DFT results

According to DD-PBE0 on HSE06 geometries, nitrogen-site arsenic next to gallium-site lithium in wurtzite gallium nitride (space group P63mc) (charge +1, spin 1/2, about C1 symmetry, nucleus: Ga with 3 N at 1.91 to 1.94 Å and 1 As at 2.46 Å, 2.46 Å from the atom with the most spin) (remark: a lower, rearranged state exists; the isotropic part lacks core polarization) has an A_iso(⁶⁹Ga) of 39.0 MHz and a ⁶⁹Ga anisotropic hyperfine parameter b (A∥ = a + 2b) of 16.9 MHz.